1. NiIrO4 (P2/c, monoclinic): r2SCAN+U bulk elastic modulus 170 GPa
2. Sc2MgPt3 (P4/mmm, tetragonal): DFT-r2SCAN bulk elastic modulus 140 GPa
3. AlSnAsO6 (P-31c, trigonal): DFT-r2SCAN bulk elastic modulus 228 GPa
4. ahlfeldite (NiSeO3·2H2O): r2SCAN+U bulk elastic modulus 55 GPa
5. SrHfTe3 (C2/m, monoclinic): r2SCAN+rVV10 bulk elastic modulus 27 GPa
6. BiCuO3 (P21/c): DFT-r2SCAN bulk elastic modulus 47 GPa
7. MnFeRu4Ga2 (P4/mmm, tetragonal): DFT-r2SCAN bulk elastic modulus 231 GPa
8. Mg14CdZnO16 (P4/mmm, tetragonal): DFT-r2SCAN bulk elastic modulus 166 GPa
9. SrCd2P2 (P-3m1, trigonal): DFT-r2SCAN bulk elastic modulus 59 GPa
10. Ti5NbBi2 (I4/mmm, tetragonal): DFT-r2SCAN bulk elastic modulus 114 GPa
11. SrYAl3O7 (Cmm2, orthorhombic): DFT-r2SCAN bulk elastic modulus 119 GPa
12. Ba2Ni2Ga3 (C2/m, monoclinic): DFT-r2SCAN bulk elastic modulus 61 GPa
13. SrZn(SeO3)2 (P2_1/c, monoclinic): DFT-r2SCAN bulk elastic modulus 32 GPa
14. Sr5Al2As6 (Pbam, orthorhombic): r2SCAN+rVV10 bulk elastic modulus 50 GPa
15. W3MoTe8 (P-6m2): r2SCAN+rVV10 bulk elastic modulus 40 GPa
16. Zr4MnZn3 (P4/mmm, tetragonal): DFT-r2SCAN bulk elastic modulus 101 GPa
17. copper(II) thiocyanate (P-1, triclinic): r2SCAN+rVV10 bulk elastic modulus 23 GPa
18. epsilon1-Cu3Ge (Pmmn): DFT-r2SCAN bulk elastic modulus 144 GPa
19. BaCaAuSb (F-43m): r2SCAN+rVV10 bulk elastic modulus 42 GPa
20. LaPdSi (I41md): DFT-r2SCAN bulk elastic modulus 99 GPa
21. ZnMnAl4Se8 (P-4): r2SCAN+rVV10 bulk elastic modulus 44 GPa
22. Ti6PdAs2 (P-62m): DFT-r2SCAN bulk elastic modulus 146 GPa
23. Cu2NiO2 (C2/c, monoclinic): r2SCAN+U bulk elastic modulus 82 GPa
24. BaCr2As2 (I4/mmm, tetragonal): DFT-r2SCAN bulk elastic modulus 55 GPa